With B3LYP-D4/C-PCM, we obtain for TS2 of aqueous H$_{3}$PO$_{4}$ etching of the Hf-O bond in Hf(OSiH$_{3}$)$_{2}$(OH)-OSiH$_{3}$, a cluster model of a Hf silicate (3 further explicit waters, etchant at 1 mol/L, a path on which the metal first binds the new group; at this point: 2 H transfers) a Hf(central)–O(leaving) bond length of 2.148 angstrom and an absolute value of the imaginary frequency of 640 1/cm.